| formula | space group | case | theory | formation energy with Fermi level at valence band top (charge +3) [eV] | formation energy with Fermi level at valence band top (charge +2) [eV] | formation energy with Fermi level at valence band top (charge +1) [eV] | formation energy with Fermi level at valence band top (charge 0) [eV] | formation energy with Fermi level at valence band top (charge -1) [eV] | formation energy with Fermi level at valence band top (charge -2) [eV] |
|---|---|---|---|---|---|---|---|---|---|
| V2O3(SeO3)2 | #14 | missing vanadium atom, 4e site at (0.39, 0.13, 0.63), most favorable growth conditions for the defect | r2SCAN+rVV10 with HSE06 band edges | 1.98 | 2.62 | 4.06 | 6.03 | 7.42 | 9.84 |